Calculated properties

r²SCAN run on Gd4C2Cl3 (Pnma) finished: mean Bader charge (Gd) = 1.68 e, mean Bader charge (C) = -2.16 e, mean Bader charge (Cl) = -0.79 e
r²SCAN run on Au2ZnSb (C2/m) finished: mean Bader charge (Au) = -0.50 e, mean Bader charge (Zn) = 0.59 e, mean Bader charge (Sb) = 0.42 e